| Compound | Case | Method | r2SCAN rms vibrational amplitude of Sb per Cartesian direction at 298 K [angstrom] |
|---|---|---|---|
| tetradymite-type Sb2Te2Se | element: Sb | r²SCAN+rVV10, harmonic | 0.123 |